Computed values

Within GGA-PBEsol, Sr3V2O8 (R-3m) ((10-10) biaxial strain, ε_∥ = +2%, ε_⊥ = 0) is found to have a strain energy E_s of 6.993 meV per atom and an average in-plane stress (σ_xx + σ_yy)/2 (tensile > 0) of 4.127 GPa.
Hf4ZnGaN2 (P-6m2) (+1% uniaxial strain along [11-20]) was studied in PET-OMAD-S (machine-learned potential), where its strain energy E_s equals 0.955 meV per atom and its uniaxial stress (tension positive) equals 1.960 GPa.
ordered Hg0.8Zn0.2Se0.2Te0.8 (I-4m2) (ε_biax = -2% in the (001) plane) was studied in PET-OMAD-S (machine-learned potential), where its strain energy E_s equals 3.030 meV per atom and its average in-plane stress (σ_xx + σ_yy)/2 (tensile > 0) equals -0.771 GPa.
Within GGA-PBEsol, Cd4Hg2SeSTe4 (C222) ((001) biaxial strain, ε_∥ = +1%, ε_⊥ = 0) is found to have a strain energy E_s of 1.551 meV per atom and an average in-plane stress (σ_xx + σ_yy)/2 (tensile > 0) of 0.917 GPa.
Within r²SCAN, ordered Ba0.5Sr0.5Nb2O6 (P2/m) ((100) biaxial strain, ε_∥ = +2.4%, ε_⊥ = 0) is found to have a strain energy E_s of 13.37 meV per atom and an average in-plane stress (σ_xx + σ_yy)/2 (tensile > 0) of 6.642 GPa.
Within GGA-PBEsol, SmAgPb (P63mc) ([1-100]–[0001] shear strain: +2.25%) (remark: doubtful: the cells may be in different spin or electronic states, so their differences needn't come from the stated change) is found to have a strain energy E_s of -1.619 meV per atom.
Within MACE-MPA-0 (machine-learned potential), Co4Ga (I4/m) ((001) biaxial strain, ε_∥ = -3.6%, ε_⊥ = 0) is found to have a strain energy E_s of 40.15 meV per atom and an average in-plane stress (σ_xx + σ_yy)/2 (tensile > 0) of -17.77 GPa.
CoPd5 (R32) ((0001) biaxial strain, ε_∥ = -3%, ε_⊥ = 0) was studied in SevenNet-0 (machine-learned potential), where its strain energy E_s equals 36.50 meV per atom and its average in-plane stress (σ_xx + σ_yy)/2 (tensile > 0) equals -14.28 GPa.
Within r²SCAN, ordered Sn0.5Ge0.5Se0.125S0.125Te0.75 (Pm) ((001) biaxial strain, ε_∥ = +2%, ε_⊥ = 0) is found to have a strain energy E_s of 6.644 meV per atom and an average in-plane stress (σ_xx + σ_yy)/2 (tensile > 0) of 1.859 GPa.
Within GGA-PBEsol, Au8Ag (I4/mmm) (under uniaxial strain of +0.5% in the [110] direction) (remark: doubtful: the k-mesh, or the interpolation on it, may be too coarse) is found to have a strain energy E_s of 0.220 meV per atom and a uniaxial stress (tension positive) of 0.791 GPa.
Within r2SCAN+D3(BJ), C20H16Br2 (P-1) (-0.75% biaxial strain in the (001) plane) is found to have a strain energy E_s of 0.046 meV per atom and an average in-plane stress (σ_xx + σ_yy)/2 (tensile > 0) of -0.155 GPa.
Within MACE-MPA-0 (machine-learned potential), BaCuBiS3 (P21/m) (+0.75% uniaxial strain along [010]) is found to have a strain energy E_s of 0.318 meV per atom and a uniaxial stress (tension positive) of 0.520 GPa.
ordered InAs0.875Sb0.125 (P-4m2) (ε_biax = +3.6% in the (001) plane) was studied in GGA-PBEsol (remark: doubtful), where its strain energy E_s equals 14.39 meV per atom.
Within PET-OMat-S (machine-learned potential), SnGe11 (C222) (ε_biax = -0.5% in the (010) plane) is found to have a strain energy E_s of 0.396 meV per atom and an average in-plane stress (σ_xx + σ_yy)/2 (tensile > 0) of -0.495 GPa.
Within EAM (force field), CuAl8 (I4/mmm) (ε_biax = +1% in the (001) plane) is found to have a strain energy E_s of 0.747 meV per atom and an average in-plane stress (σ_xx + σ_yy)/2 (tensile > 0) of 0.779 GPa.
Within GGA-PBEsol, In5Sn2 (C2/m) (+1% uniaxial strain along [100]) is found to have a strain energy E_s of 0.276 meV per atom and a uniaxial stress (tension positive) of 0.591 GPa.
Within GGA-PBEsol, Pb3Mg2Se5 (R-3m) (ε_biax = -1% in the (11-20) plane) is found to have a strain energy E_s of 1.652 meV per atom and an average in-plane stress (σ_xx + σ_yy)/2 (tensile > 0) of -1.031 GPa.
AlBPSb (Pm) (ε_biax = -2% in the (001) plane) was studied in PET-OMAD-S (machine-learned potential), where its strain energy E_s equals 7.676 meV per atom and its average in-plane stress (σ_xx + σ_yy)/2 (tensile > 0) equals -3.281 GPa.
Within r²SCAN, Sr4Ni3PdIn4 (Pm) (ε_biax = -1% in the (010) plane) (remark: doubtful) is found to have a strain energy E_s of 1.312 meV per atom.
Within BEEF-vdW, Ga6TeSe2S3 (P3m1) (under uniaxial strain of +0.5% in the [1-100] direction) (remark: doubtful: the cells may differ in a second way, such as a distortion that only some of them made, so their differences needn't come from the stated change) is found to have a strain energy E_s of -0.070 meV per atom.
Within MACE-MPA-0 (machine-learned potential), Pt3CuGe6 (R-3m) (under uniaxial strain of +2% in the [0001] direction) is found to have a strain energy E_s of 2.823 meV per atom and a uniaxial stress (tension positive) of 2.489 GPa.
Within r2SCAN+rVV10, Cu2CrSe4 (I-42m) (under uniaxial strain of -1% in the [001] direction) is found to have a strain energy E_s of 0.323 meV per atom and a uniaxial stress (tension positive) of -0.297 GPa.
CdO (Fm-3m) (+1% biaxial strain in the (001) plane) was studied in PET-OMat-S (machine-learned potential), where its strain energy E_s equals 1.284 meV per atom and its average in-plane stress (σ_xx + σ_yy)/2 (tensile > 0) equals 1.495 GPa.
Pb2CrWO6 (Fm-3m) (-0.8% uniaxial strain along [110]) was studied in CHGNet 0.3.0 (machine-learned potential), where its strain energy E_s equals 0.221 meV per atom and its uniaxial stress (tension positive) equals -0.838 GPa.
Within MACE-MPA-0 (machine-learned potential), Pb6SSeTe4 (Cm) ((100) biaxial strain, ε_∥ = -3%, ε_⊥ = 0) is found to have a strain energy E_s of 20.35 meV per atom and an average in-plane stress (σ_xx + σ_yy)/2 (tensile > 0) of -3.686 GPa.
ordered HfS0.5Se1.5 (P3m1) (ε_biax = -1% in the (0001) plane) was studied in rev-vdW-DF2, where its strain energy E_s equals 2.332 meV per atom and its average in-plane stress (σ_xx + σ_yy)/2 (tensile > 0) equals -1.506 GPa.
Within r2SCAN+rVV10, HRhS2 (Pmn21) (ε_biax = -0.8% in the (010) plane) is found to have a strain energy E_s of 1.220 meV per atom and an average in-plane stress (σ_xx + σ_yy)/2 (tensile > 0) of -1.515 GPa.
Within r²SCAN, ordered In0.25Al0.75N (Pm) (ε_biax = +1% in the (001) plane) is found to have a strain energy E_s of 2.570 meV per atom and an average in-plane stress (σ_xx + σ_yy)/2 (tensile > 0) of 3.620 GPa.
Within MACE-MPA-0 (machine-learned potential), SrV10O15 (Cmce) (+3% uniaxial strain along [010]) is found to have a strain energy E_s of 4.702 meV per atom and a uniaxial stress (tension positive) of 4.466 GPa.
Within r²SCAN, ordered Ga0.75Al0.25As0.75Sb0.25 (R3m) (ε_biax = -2.4% in the (0001) plane) is found to have a strain energy E_s of 14.66 meV per atom and an average in-plane stress (σ_xx + σ_yy)/2 (tensile > 0) of -4.109 GPa.
Within EDIP (force field), 21H-SiC (P3m1) (+3% biaxial strain in the (0001) plane, other dimensions held) is found to have a strain energy E_s of 32.37 meV per atom and an average in-plane stress (σ_xx + σ_yy)/2 (tensile > 0) of 16.10 GPa.
Within MACE-MPA-0 (machine-learned potential), MgPd4Ag4 (I4/mmm) (ε_biax = +1.5% in the (110) plane) is found to have a strain energy E_s of 2.104 meV per atom and an average in-plane stress (σ_xx + σ_yy)/2 (tensile > 0) of 1.279 GPa.